monoclinic HfO$_{2}$ (space group P2$_{1}$/c), complex formed by copper at an interstitial site and barium substituting for hafnium, charge +1, spin 1, about C1 symmetry, nucleus: O with 2 Hf at 2.01 to 2.05 Å, 1 O at 2.04 Å and 1 Ba at 2.44 Å, 3.82 Å from the atom with the most spin
functional: HSE06
net p spin on the atom (in its PAW sphere): 0.389 electrons

AlN, complex formed by hydrogen at an interstitial site and titanium substituting for aluminum, charge -1, spin 1/2, about Cs symmetry, nucleus: N with 3 Al at 1.85 to 1.87 Å and 1 Ti at 2.09 Å, 2.09 Å from the atom with the most spin
functional: HSE06
net p spin on the atom (in its PAW sphere): 0.001 electrons

hafnon (HfO$_{4}$Si), complex formed by nitrogen substituting for oxygen and aluminum substituting for silicon, charge +1, spin 1/2, about C1 symmetry, nucleus: O with 1 Si at 1.60 Å and 2 Hf at 2.13 to 2.33 Å, 2.49 Å from the atom with the most spin
functional: HSE06
remark: this charge is never the stable one
net p spin on the atom (in its PAW sphere): 0.042 electrons

monoclinic O$_{2}$Zr (space group P2$_{1}$/c), complex formed by gallium substituting for zirconium and fluorine substituting for oxygen, charge -1, spin 1/2, on the O site with 3 Zr at a mean 2.09 Å, about C1 symmetry, nucleus: O with 1 Ga at 1.92 Å and 2 Zr at 2.01 to 2.11 Å, 1.92 Å from the atom with the most spin
functional: HSE06
remark: this charge is never the stable one
net p spin on the atom (in its PAW sphere): 0.032 electrons

cubic Y2O3 (space group Ia-3), interstitial H next to interstitial H, charge +1, spin 1/2, about C1 symmetry, nucleus: O with 4 Y at 2.26 to 2.33 Å and 1 H at 2.40 Å, 2.4 Å from the atom with the most spin
functional: HSE06
remark: this charge is never the stable one
net p spin on the atom (in its PAW sphere): 0.061 electrons

β-Ga$_{2}$O$_{3}$ (space group C2/m), complex formed by zinc substituting for gallium and aluminum substituting for gallium, charge 0, spin 1/2, on the Ga site with 4 O at a mean 1.84 Å and the Ga site with 6 O at a mean 2.00 Å, about C1 symmetry, nucleus: O with 1 Ga at 1.91 Å, 1 Al at 1.96 Å and 1 Zn at 2.03 Å, with the most spin
functional: HSE06
net p spin on the atom (in its PAW sphere): 0.607 electrons

GaN, complex formed by manganese substituting for gallium and indium substituting for gallium, charge 0, spin 2, about Cs symmetry, nucleus: N with 3 Ga at 1.94 Å and 1 Mn at 2.03 Å, 2.03 Å from the atom with the most spin
functional: HSE06
net p spin on the atom (in its PAW sphere): 0.026 electrons

α-Al$_{2}$O$_{3}$, complex formed by carbon substituting for oxygen and carbon substituting for oxygen, charge +1, spin 1/2, about C1 symmetry, nucleus: O with 4 Al at 1.84 to 1.98 Å, 3.74 Å from the atom with the most spin
functional: HSE06
net p spin on the atom (in its PAW sphere): 0.014 electrons

β-N$_{4}$Si$_{3}$, rhodium at an interstitial site, charge 0, spin 1/2, about C1 symmetry, nucleus: N with 3 Si at 1.75 to 1.76 Å and 1 Rh at 2.41 Å, 2.41 Å from the atom with the most spin
functional: HSE06
net p spin on the atom (in its PAW sphere): 0.036 electrons